r2SCAN ΔSCF on r2SCAN+rVV10 geometries run on clean NiSi(010) (Pnma setting, b the shortest axis), surface Ni atom (bonded to 4 Si, and to Si of the adsorbate; level with the adsorbate-free surface's top heavy atom) beside reacted Si2Cl6 (split into Cl4Si2 (on Ni and Si) and 2 × Cl (on Si)), surface coverage 0.89 nm⁻² (remark: its lab check passed, but had no case like this; the thin slab distorts; the surface is metastable, as it has a lower form; other products may be lower) finished: XPS chemical shift of Ni 2p3/2 from the substrate component = -0.02 eV, initial-state contribution to the Ni 2p3/2 core-level shift relative to the substrate peak = -0.04 eV, core-hole screening contribution to the Ni 2p3/2 BE shift relative to the substrate signal = 0.02 eV